First-principles data

Calculations on MnSeS (space group C2/m) with r2SCAN+rVV10 yield a Mn 3d projected DOS at the Fermi level (states/eV per Mn atom) of 0.076, a Se 4p projected DOS at the Fermi level (states/eV per Se atom) of 0.17 and a S 3p projected DOS at the Fermi level (states/eV per S atom) of 0.097.